Calculated properties

Task: estimate the DFT-PBE result for HfGe2TiO8 (C222).
Answer: unit-cell edge length a 5.360 angstrom, unit cell dimension b 10.01 angstrom, c-axis lattice parameter 5.365 angstrom, ρ 5.763 g/cm3 and average distance from each atom to its closest neighbor 1.937 angstrom

Q: What does WC give for CoAuCu2Zn4 (Pmmm) (remark: doubtful: it includes the strain energy of another functional's geometry)?
A: The ΔHf is -0.08 eV atom⁻¹.